First-principles data

formula & theory & shortest interatomic distance across the interface [Å] \\
\hline
Mg (0001) deposited on BP (111)A, coincidence cell 3 & r2SCAN+rVV10 & 2.42 \\